Computed values

amorphous indium gallium zinc oxide with an atomic ratio of In:Ga:Zn = 1:1:4, O atom (bonded to 2 In and 2 Zn; 3.34 Å from the defect) at an O vacancy holding two H (charge 0; as two H on metals; the missing O was bonded to 1 In, 1 Ga and 2 Zn; nearest metals Ga at 1.8 Å, Zn at 2.1 Å, In at 2.4 Å, Zn at 2.6 Å and Ga at 3.3 Å) by r2SCAN (remark: such values missed their lab check; a learned potential made the glass) => ¹⁷O C_Q 3.28 MHz, asymmetry parameter of the nuclear quadrupole interaction 0.32
amorphous indium gallium zinc oxide with an atomic ratio of In:Ga:Zn = 2:1:3, O atom (bonded to 1 In and 3 Zn; 3.29 Å from the defect) at an O vacancy holding one H (charge +1; as H on metal; the missing O was bonded to 1 In, 1 Ga and 2 Zn; nearest metals Zn at 1.8 Å, Zn at 1.9 Å, In at 2.2 Å, Ga at 2.3 Å and Zn at 3.4 Å) by LAK on r²SCAN geometries (remark: such values missed their lab check; a learned potential made the glass) => ¹⁷O C_Q -3.08 MHz
amorphous In-Ga-Zn oxide (In:Ga:Zn = 10:1:1), O atom (bonded to 3 In; 3.05 Å from the defect) at an O vacancy (charge 0; the missing O was bonded to 3 In and 1 Ga; nearest metals Ga at 1.7 Å, In at 1.9 Å, In at 2.4 Å, In at 2.9 Å and In at 3.5 Å) by LAK on r²SCAN geometries (remark: such values missed their lab check; a learned potential made the glass) => ¹⁷O C_Q 3.80 MHz
amorphous ternary oxide containing gallium and zinc in a mole ratio of 5 to 1, O atom (bonded to 3 Ga; 3.21 Å from the defect) at interstitial H (charge -1; as a hydroxyl; nearest metals Ga at 2.3 Å, Ga at 2.3 Å, Zn at 3.0 Å, Ga at 3.0 Å and Ga at 3.1 Å) by r2SCAN (remark: such values missed their lab check; a learned potential made the glass; the structure isn't a minimum in HSE06; metals trap two of the electrons) => ¹⁷O C_Q 5.80 MHz, asymmetry parameter of the nuclear quadrupole interaction 0.27
amorphous ternary oxide containing indium and gallium in a mole ratio of 3 to 1, O atom (bonded to 2 In and 1 Ga at 1.89 to 2.21 Å), quenched sample no. 6, free of defects by r²SCAN with semicore states (remark: such values missed their lab check; a learned potential made the glass) => ¹⁷O C_Q 4.05 MHz
am-In2O3, O atom (bonded to 4 In; 3.72 Å from the defect) at an O vacancy with one H 2.6 Å away (charge -1; as H on metal; the missing O was bonded to 4 In; the metals nearest to the vacant site are In at 1.8 Å, In at 2.1 Å, In at 2.3 Å, In at 3.0 Å and In at 3.9 Å) by LAK on r²SCAN geometries (remark: such values missed their lab check; a learned potential made the glass; it may ionize in a larger cell; metals trap two of the electrons, and in HSE06 such forms are almost never as stable as charge +1) => ¹⁷O C_Q -1.60 MHz
amorphous Ga-Zn oxide (Ga:Zn = 2:1), O atom (bonded to 2 Ga and 1 Zn at 1.84 to 2.05 Å), defect-free, quenched sample 5 by r²SCAN with semicore states (remark: such values missed their lab check; a learned potential made the glass) => ¹⁷O C_Q -5.19 MHz
amorphous indium gallium zinc oxide with an atomic ratio of In:Ga:Zn = 3:2:1, O atom (bonded to 3 In and 1 Zn; 3.65 Å from the defect) at interstitial H (charge +1; as a hydroxyl; nearest metals In at 2.6 Å, In at 2.6 Å, Ga at 2.6 Å, Ga at 2.7 Å and In at 3.0 Å) by r2SCAN (remark: such values missed their lab check; a learned potential made the glass) => ¹⁷O C_Q -1.52 MHz, asymmetry parameter of the nuclear quadrupole interaction 0.73
amorphous indium gallium zinc oxide with an atomic ratio of In:Ga:Zn = 1:3:6, O atom (bonded to 2 Ga and 1 Zn; 3.17 Å from the defect) at interstitial H (charge -1; as H on metal; nearest metals Zn at 1.7 Å, Ga at 1.9 Å, Ga at 2.8 Å, In at 2.8 Å and Zn at 2.9 Å) by r2SCAN (remark: such values missed their lab check; a learned potential made the glass; usually not the lowest form at this charge) => ¹⁷O C_Q 5.22 MHz, asymmetry parameter of the nuclear quadrupole interaction 0.27
amorphous ternary oxide containing indium and zinc in a mole ratio of 1 to 3, O atom (bonded to 1 In and 3 Zn; 3.46 Å from the defect) at an O vacancy (charge +2; the missing O was bonded to 4 Zn; nearest metals Zn at 1.5 Å, Zn at 1.9 Å, Zn at 2.8 Å, Zn at 2.9 Å and Zn at 3.0 Å) by r2SCAN (remark: such values missed their lab check; a learned potential made the glass; includes a lasting rearrangement of the glass) => ¹⁷O C_Q -3.66 MHz, asymmetry parameter of the nuclear quadrupole interaction 0.36
amorphous indium gallium zinc oxide with an atomic ratio of In:Ga:Zn = 1:2:1, O atom (bonded to 2 Ga and 1 Zn; 3.24 Å from the defect) at interstitial H (charge -1; as H on metal; nearest metals Zn at 1.6 Å, Ga at 1.9 Å, Ga at 3.0 Å, Ga at 3.1 Å and Ga at 3.2 Å) by r2SCAN (remark: such values missed their lab check; a learned potential made the glass; usually not the lowest form at this charge) => ¹⁷O C_Q 5.14 MHz, asymmetry parameter of the nuclear quadrupole interaction 0.43
amorphous ternary oxide containing indium and gallium in a mole ratio of 2 to 1, O atom (bonded to 3 In and 1 Ga; 2.85 Å from the defect) at interstitial H (charge -1; as H on metal; nearest metals In at 1.8 Å, In at 2.0 Å, Ga at 2.7 Å, In at 3.5 Å and In at 3.6 Å) by r2SCAN (remark: such values missed their lab check; a learned potential made the glass; usually not the lowest form at this charge; includes a lasting rearrangement of the glass) => ¹⁷O C_Q -3.16 MHz, asymmetry parameter of the nuclear quadrupole interaction 0.74
amorphous In-Ga oxide (In:Ga = 1:5), O atom (bonded to 2 In and 1 Ga; 2.92 Å from the defect) at an O vacancy holding one H (charge +1; as H on metal; the missing O was bonded to 1 In and 2 Ga; nearest metals Ga at 1.7 Å, Ga at 1.8 Å, In at 2.6 Å, Ga at 3.3 Å and In at 3.7 Å) by LAK on r²SCAN geometries (remark: such values missed their lab check; a learned potential made the glass) => ¹⁷O C_Q 4.52 MHz
amorphous ternary oxide containing indium and zinc in a mole ratio of 5 to 1, O atom (bonded to 3 In and 1 Zn; 3.97 Å from the defect) at an O vacancy holding one H (charge +1; as H on metal; the missing O was bonded to 4 In; nearest metals In at 2.1 Å, In at 2.2 Å, In at 2.2 Å, In at 2.4 Å and In at 3.8 Å) by LAK on r²SCAN geometries (remark: such values missed their lab check; a learned potential made the glass; includes a lasting rearrangement of the glass) => ¹⁷O C_Q 2.89 MHz
amorphous ternary oxide containing indium and gallium in a mole ratio of 1 to 1, O atom (bonded to 2 In and 1 Ga; 2.61 Å from the defect) at interstitial H (charge +1; as a hydroxyl; nearest metals Ga at 2.4 Å, In at 2.6 Å, In at 2.6 Å, In at 2.7 Å and In at 2.9 Å) by r2SCAN (remark: such values missed their lab check; a learned potential made the glass) => ¹⁷O C_Q 4.96 MHz, asymmetry parameter of the nuclear quadrupole interaction 0.17
amorphous ternary oxide containing gallium and zinc in a mole ratio of 1 to 2, O atom (neighbours Ga at 1.83 Å (which has 4 O), Ga at 1.84 Å (4 O), Zn at 2.13 Å (4 O); 3.5 Å from the defect) at an O vacancy (charge +2; the missing O was bonded to 1 Ga and 2 Zn; nearest metals Ga at 1.9 Å, Zn at 2.6 Å, Zn at 3.0 Å, Ga at 3.0 Å and Zn at 3.6 Å) by r2SCAN (remark: such values missed their lab check; a learned potential made the glass) => ¹⁷O C_Q 5.39 MHz, asymmetry parameter of the nuclear quadrupole interaction 0.62
am-InGaZnO4, O atom (bonded to 1 In, 1 Ga and 2 Zn; to 1 Ga and 3 Zn without the defect; 2.51 Å from the defect) at interstitial H (charge -1; as H on metal; nearest metals Ga at 1.7 Å, Zn at 1.7 Å, Zn at 2.7 Å, Ga at 3.3 Å and Ga at 3.3 Å) by HSE06 on r²SCAN geometries (remark: such values missed their lab check; a learned potential made the glass; usually not the lowest form at this charge; includes a lasting rearrangement of the glass) => ¹⁷O C_Q -1.95 MHz
amorphous ternary oxide containing indium and zinc in a mole ratio of 1 to 5, O atom (bonded to 1 In and 3 Zn; 2.85 Å from the defect) at an O vacancy holding two H (charge 0; as two H on metals; the missing O was bonded to 4 Zn; nearest metals Zn at 1.9 Å, Zn at 1.9 Å, Zn at 2.3 Å, Zn at 2.4 Å and Zn at 3.1 Å) by HSE06 on r²SCAN geometries (remark: such values missed their lab check; a learned potential made the glass) => ¹⁷O C_Q 3.15 MHz
amorphous Ga-Zn oxide (Ga:Zn = 1:1), O atom (bonded to 2 Ga and 1 Zn at 1.83 to 2.00 Å), defect-free, quenched sample 7 by r²SCAN with semicore states (remark: such values missed their lab check; a learned potential made the glass; the sign means little, as η is near 1) => ¹⁷O C_Q 4.13 MHz
amorphous Ga2O3, O atom (bonded to 3 Ga; 3.86 Å from the defect) at interstitial H (charge +1; as a hydroxyl; nearest metals Ga at 2.3 Å, Ga at 2.4 Å, Ga at 2.4 Å, Ga at 2.5 Å and Ga at 2.9 Å) by r2SCAN (remark: such values missed their lab check; a learned potential made the glass) => ¹⁷O C_Q 5.33 MHz, asymmetry parameter of the nuclear quadrupole interaction 0.55
amorphous In-Ga-Zn oxide (In:Ga:Zn = 5:1:3), O atom (bonded to 3 In and 1 Zn; 2.69 Å from the defect) at interstitial H (charge -1; as H on metal; nearest metals Zn at 1.7 Å, In at 1.9 Å, In at 2.7 Å, In at 3.3 Å and Ga at 3.3 Å) by r2SCAN (remark: such values missed their lab check; a learned potential made the glass; usually not the lowest form at this charge) => ¹⁷O C_Q 2.45 MHz, asymmetry parameter of the nuclear quadrupole interaction 0.52
amorphous In-Ga oxide (In:Ga = 1:2), O atom (bonded to 3 Ga at 1.86 to 1.92 Å), defect-free, quenched sample 6 by r²SCAN with semicore states (remark: such values missed their lab check; a learned potential made the glass) => ¹⁷O C_Q 6.32 MHz
amorphous indium gallium zinc oxide with an atomic ratio of In:Ga:Zn = 3:1:1, O atom (bonded to 3 In; 2.77 Å from the defect) at interstitial H (charge +1; as a hydroxyl; nearest metals In at 2.3 Å, In at 2.6 Å, In at 2.7 Å, In at 2.9 Å and In at 3.3 Å) by LAK on r²SCAN geometries (remark: such values missed their lab check; a learned potential made the glass; includes a lasting rearrangement of the glass) => ¹⁷O C_Q 5.07 MHz
amorphous indium gallium zinc oxide with an atomic ratio of In:Ga:Zn = 1:4:1, O atom (bonded to 1 Ga and 3 Zn at 1.84 to 2.16 Å), quenched sample no. 8, free of defects by r²SCAN with semicore states (remark: such values missed their lab check; a learned potential made the glass; the sign means little, as η is near 1) => ¹⁷O C_Q -3.38 MHz